Calculated properties

Na3Sr2TaO6 (space group Fddd, No. 70) by DFT (r2SCAN) => r2SCAN electronic dielectric constant 3.30
ordered Cd0.125Zn0.875Se (space group F-43m, No. 216) by DFT (r2SCAN) => r2SCAN electronic dielectric constant 6.45
MgCd2Te3 (space group Cc) by DFT (r2SCAN) => r2SCAN electronic dielectric constant 6.44
AgZn2InS4 (space group I-42m, No. 121) by DFT (r2SCAN) => r2SCAN electronic dielectric constant 5.99
Sc3Ga5O12 (space group Cm, No. 8) by DFT (r2SCAN) => r2SCAN electronic dielectric constant 3.85
KSbO3 (space group R-3) by DFT (r2SCAN) => r2SCAN electronic dielectric constant 3.09
thallium carbodiimide (Tl2CN2) (space group P-1, No. 2) by DFT (r2SCAN) => r2SCAN electronic dielectric constant 6.73
Mg3Nb2O8 (space group C2/m) by DFT (r2SCAN) => r2SCAN electronic dielectric constant 3.46
calcite-type scandium borate by DFT (r2SCAN) => r2SCAN electronic dielectric constant 3.63
praseodymium oxytelluride (Pr2O2Te) (space group I4/mmm, No. 139) by DFT (r2SCAN) => r2SCAN electronic dielectric constant 6.23
SmBiS3 (space group Pnma, No. 62) by DFT (r2SCAN) => r2SCAN electronic dielectric constant 8.93
ilmenite-type zinc metagermanate by DFT (r2SCAN) => r2SCAN electronic dielectric constant 4.01
bismuth tungstate (Bi2WO6) (space group C2/m, No. 12) by DFT (r2SCAN) => r2SCAN electronic dielectric constant 6.12
lead zirconate (PbZrO3) (space group Pbam, No. 55) by DFT (r2SCAN) => r2SCAN electronic dielectric constant 5.63 [lab value: electronic permittivity = 4.8]
Bi3SbO7 (space group P-1, No. 2) by DFT (r2SCAN) => r2SCAN electronic dielectric constant 5.29
CdTi(BO3)2 (space group R-3) by DFT (r2SCAN) => r2SCAN electronic dielectric constant 4.28
Ag2In2SiS6 (space group Cc, No. 9) by DFT (r2SCAN) => r2SCAN electronic dielectric constant 5.85
lithium metaarsenate (LiAsO3) (space group R3c, No. 161) by DFT (r2SCAN) => r2SCAN electronic dielectric constant 4.45
magnesium bismuthate (Bi2MgO6) (space group P42/mnm, No. 136) by DFT (r2SCAN) => r2SCAN electronic dielectric constant 5.68
Sr3SiO5 (space group I4/mcm) by DFT (r2SCAN) => r2SCAN electronic dielectric constant 3.26
Be2Ge2As3P (space group C2) by DFT (r2SCAN) => r2SCAN electronic dielectric constant 10.75
SbSe2 (space group C2/m, No. 12) by DFT (r2SCAN) => r2SCAN electronic dielectric constant 14.31
KAsSe2 (space group Cc, No. 9) by DFT (r2SCAN) => r2SCAN electronic dielectric constant 5.14
Ga2SiTe (space group I-42d, No. 122) by DFT (r2SCAN) => r2SCAN electronic dielectric constant 12.21
HfSnO4 (space group P2/c, No. 13) by DFT (r2SCAN) => r2SCAN electronic dielectric constant 4.22
La8Sc7SbO24 (space group P-1, No. 2) by DFT (r2SCAN) => r2SCAN electronic dielectric constant 4.85
CuPt-ordered GaAlAs2 (space group R3m) by DFT (r2SCAN) => r2SCAN electronic dielectric constant 9.72
Ca2MgO3 (space group P-3m1, No. 164) by DFT (r2SCAN) => r2SCAN electronic dielectric constant 3.45
LaGaSe2 (space group Pm, No. 6) by DFT (r2SCAN) => r2SCAN electronic dielectric constant 12.31
MgHfN2 (space group I41/amd) by DFT (r2SCAN) => r2SCAN electronic dielectric constant 7.44
LiSr4B3N6 (space group Im-3m, No. 229) by DFT (r2SCAN) => r2SCAN electronic dielectric constant 3.88
ordered Hg0.2Cd0.8Te (space group I-4m2, No. 119) by DFT (r2SCAN) => r2SCAN electronic dielectric constant 8.47